Formula; Space group; System; Method; Remark; Result
trigonal Lu₂Ge₂O₅; P3̄m1, trigonal; under 3 GPa pressure; HSE06@PBE; -; computed minimum direct band gap 1.822 eV
tetragonal Hf₅SiN₈; I4̄, tetragonal; under 8 GPa pressure; GGA-PBE; -; volume change -6.019 %
tetragonal Sn₂PbBaO₆; P4/mmm, tetragonal; under 5 GPa pressure; HSE06@PBE; -; computed band gap 3.26 eV
tetragonal NbSnSr₂O₆; P4/mmm, tetragonal; -; SevenNet-0 (machine-learned potential); -; "VRH shear modulus G 69.87 GPa; Young's modulus (Voigt–Reuss–Hill average) 179.8 GPa; elastic stiffness constant C11 275.4 GPa; elastic stiffness constant C12 65.07 GPa; elastic stiffness constant C13 76.53 GPa; elastic stiffness constant C33 276.3 GPa"
orthorhombic Zr₂PbBaO₆; Pmm2, orthorhombic; -; DFT-LDA; doubtful; hole conductivity effective mass (directional harmonic mean) 1.690 m₀
orthorhombic ordered Ga₀.₅Al₀.₅P₀.₇₅As₀.₂₅; Amm2, orthorhombic; under +5.4% shear between [001] and [010]; PBEsol+D3(BJ); -; "hole conductivity effective mass (directional harmonic mean) 0.281 m₀; energy difference ΔE with respect to the unstrained lattice 11.22 meV per atom; shear stress τ 3.225 GPa"
monoclinic TaTiSi₄; C2/m, monoclinic; -0.5% (001) biaxial strain; GGA-PBEsol; -; volume 14.2 A^3/atom
orthorhombic WS₃; Imma, orthorhombic; -; GGA-PBEsol; -; E_form -0.30 eV/atom
monoclinic TaLu₂PO₈; Cm, monoclinic; -; GGA-PBE; doubtful; hole conductivity effective mass (directional harmonic mean) 2.990 m₀
tetragonal perovskite TiPbO₃; -; +2% (110) biaxial strain; PET-OMat-S (machine-learned potential); doubtful: it relaxed to a cell whose proportions differ from the given one's by over 8%; "energy difference ΔE with respect to the unstrained lattice 5.218 meV per atom; average in-plane stress (tensile positive) 2.858 GPa"
Cd2SeTe; P-3m1; -; PET-MAD-S 1.6 (machine-learned potential); -; volume 25.5 A^3/atom
GeSiO4; P-6m2; at 2 GPa; LAK; -; CBM effective mass 0.54 m₀
HfZrS2Se2; -; sheet, +0.75% biaxial strain in its plane; GGA-PBE; -; E_vac − E_CBM 5.15 eV
Cs3CoBr5; I4/mcm; -2% biaxial strain in the (001) plane; GGA-PBE; -; net magnetization 0.33 Bohr magnetons per atom
FeVS2Se2; P-6m2; -; GGA-PBE; -; net magnetization 0.35 Bohr magnetons per atom
orthorhombic ordered Hf₀.₅Zr₀.₅GeO₄; Amm2, orthorhombic; cell parameters taken from HfZrTi₂O₈; DFT-LDA; -; CBM effective mass 0.23 m₀